DFT results

compound; space group; system; method; remark; result
Pd3Ni; P4/mmm; neutral Ni vacancy, 32-atom cell; DFT-HSE06; doubtful: the run may have ended in a false, metastable or unconverged electronic or spin state; "total spin magnetic moment of the cell 14.27 μB; largest on-site spin moment 1.385 μB"
HfSn₃S₆Se₂; #156; -; HSE06+D3(BJ); -; "calculated maximum bandgap in the neighbourhood of the Fermi energy 1.136 eV; calculated HOMO-LUMO energy gap ΔE_HL 1.136 eV"